[RPBE//r2SCAN+rVV10] initially bare Rh(111), after adsorbing 12.1 Cl per nm², removal of one surface atom as RhCl2(g), 0.75 nm² cell (remark: not checked against measurements; a rebuilt layer, which a real surface needn't reach; an upper bound; r2SCAN+rVV10's magnetism here may be an artefact): ΔE_removal at the most favorable site found, with any ligands drawn from the surface = 1.67 eV
[HSE06-D3(BJ)//r2SCAN+rVV10] amorphous SiO2 surface with 1.4 free OH/nm², etch step (*O)2SiF2 + H2O(g) → (*O)SiF2(OH) + *OH (H2O breaking the Si-O back bond; once the site has reacted with 1 HF), at the Si atom initially bonded to two F (1.58, 1.58 Å) and two O (1.59, 1.61 Å), 1.61 Å bond cleaved, 1.45 nm² surface cell (remark: not checked against measurements; one patch of a glass that a learned potential made; one site of one small amorphous model; the surface is metastable, as it has a lower form): E_ads of the reactant (negative if bound) = -0.41 eV, E_rxn (product minus isolated reactants) = -0.81 eV